the indium protactinium fluoride InPaF6 (space group I4) was studied in HSE06, where its computed band gap equals 2.46 eV. the radium chromium tungsten oxide Ra2CrWO6 (space group P-6m2) was studied in r2SCAN+U+rVV10, where its computed band gap equals 1.72 eV. Within r2SCAN+rVV10, Rb2Pt3Te4 (space group Fddd) is found to have a computed band gap of 1.04 eV. Ni3Be intermetallic (space group P4/mmm) was studied in r2SCAN, where its computed band gap equals 0.00 eV.